r2SCAN+rVV10 predicts that GeTeBr (space group C2/m) has a principal EFG component Vzz at the Br site of 41.4 ×10²¹ V/m², an EFG asymmetry parameter η at the Br site of 0.05, a Br quadrupolar coupling constant CQ (absolute value) of 309 MHz and a position of the highest-frequency peak in the bromine NQR spectrum of 154 MHz.
r²SCAN gives YScO2 (space group R-3m) a CIE L* of 76, a colour parameter a* of -9, a b* of 21 and a chroma C* of 23.
r²SCAN gives SrIn5Ga2 (space group Immm, No. 71) an elastic shear modulus of 10.2 GPa, a Young's modulus of elasticity of 28.2 GPa, a Poisson's ratio σ of 0.39, a ρ_calc of 6.35 g/cm^3, a bulk modulus of 41.7 GPa and an elastic anisotropy (universal index) of 1.3.
r²SCAN gives ordered ZnGa0.25Al1.75 (space group P-3m1, No. 164) a volume per atom of 15.6 Å³/atom.